First-principles data

| formula | space group | system | functional | result |
|---|---|---|---|---|
| BaCu2O2 | I41/amd | +1.5% shear strain between [100] and [001] | r2SCAN+D3(BJ) | E_strained − E_unstrained 0.208 meV per atom; τ_shear 0.273 GPa |
| LaBiAl2O6 | Imm2 | +3% uniaxial strain along [100], other dimensions held | GGA-PBEsol | E_strained − E_unstrained 10.04 meV per atom; longitudinal stress in uniaxial tension (+) or compression (−) 9.552 GPa |